Calculated properties

intermetallic Pd5Pt2Zn4 [No. 12] / DFT-r2SCAN / ħω_p (intraband, unscreened) 4.86 eV / minimum unscreened ħω_p over polarizations 4.02 eV / localized surface plasmon resonance quality factor −ε1/ε2 at 633 nm 0.44 / solar energy absorption of an opaque layer 34 % / visible light transmittance of a 10 nm film 27 % / energy width ΔE of the hyperbolic window 0.00 eV
calcium rhodium tin germanide Ca2RhSnGe [No. 12] / DFT-r2SCAN / ħω_p (intraband, unscreened) 2.93 eV / minimum unscreened ħω_p over polarizations 1.77 eV / lowest plasmon excitation energy 13.53 eV / solar energy absorption of an opaque layer 51 % / visible light transmittance of a 10 nm film 31 % / energy width ΔE of the hyperbolic window 0.01 eV